DFT results

## yttrium tantalum carbide YTaC2 [R-3m]
PET-OMat-S (machine-learned potential) results
elastic constant C44: 161.5 GPa
νH: 0.209
longitudinal acoustic velocity (polycrystalline average): 6.588 km/s
shear sound speed (polycrystalline): 3.994 km/s
Debye temperature ΘD from the average sound velocity: 556.4 K

## ordered CdSn0.5Ge0.5P2 [I-4], +1.2% biaxial strain in the (100) plane
MACE-MPA-0+D3(BJ) (machine-learned potential) results
remark: without LO-TO splitting
top zone-centre optical mode: 338 1/cm

## B2 InPd, +1.6% uniaxial strain along [110]
WC results
density of states within about 0.2 eV of the Fermi energy: 0.368 states/eV per atom
mean carrier speed at the Fermi energy: 9.576 10⁵ m/s

## Zr2SSeTe2 [P3m1], on the lattice of Mo2SSeTe2
r2SCAN+D3(BJ) results
remark: without LO-TO splitting
top zone-centre optical mode: 384 1/cm